Calculations on ruthenium aluminide [R-3m, #166] with GGA-PBE yield an average DOS within approximately ±0.4 eV of the Fermi level of 0.755 states/eV per atom. Calculations on C2Ru [Pmmn, #59] with GGA-PBE (remark: doubtful: it relaxed to a cell whose proportions differ from the given one's by over 8%) yield an average DOS within approximately ±0.4 eV of the Fermi level of 0.608 states/eV per atom. With GGA-PBEsol, we obtain for rocksalt yttrium arsenide (remark: doubtful) an average DOS within approximately ±0.4 eV of the Fermi level of 0.108 states/eV per atom. With GGA-PBEsol, we obtain for CaCd3O4 [Pm-3m] (remark: doubtful) an average DOS within approximately ±0.4 eV of the Fermi level of 0.029 states/eV per atom. Calculations on rhodium with DFT-LDA yield an average DOS within approximately ±0.4 eV of the Fermi level of 1.332 states/eV per atom. Calculations on zincblende GeSn with MS2 yield an average DOS within approximately ±0.4 eV of the Fermi level of 0.043 states/eV per atom. With LAK, we obtain for tantalum [Im-3m, #229] an average DOS within approximately ±0.4 eV of the Fermi level of 1.171 states/eV per atom. With WC, we obtain for pyrite-type OsS2 [Pa-3] (remark: doubtful) an average DOS within approximately ±0.4 eV of the Fermi level of 0.058 states/eV per atom. With r2SCAN meta-GGA, we obtain for HfBe [Cmmm] an average DOS within approximately ±0.4 eV of the Fermi level of 0.269 states/eV per atom. Calculations on LaPb2Sn [P4/mmm, #123] with r2SCAN meta-GGA yield an average DOS within approximately ±0.4 eV of the Fermi level of 0.562 states/eV per atom and a mixing energy relative to LaPb3 and LaSn3 in the Pm-3m structure of 5.323 meV/atom. Calculations on Ag2BiMg2Sb [P-4m2, #115] with r2SCAN meta-GGA yield an average DOS within approximately ±0.4 eV of the Fermi level of 0.147 states/eV per atom. With GGA-PBE, we obtain for CaGa2 [P63/mmc] an average DOS within approximately ±0.4 eV of the Fermi level of 0.167 states/eV per atom.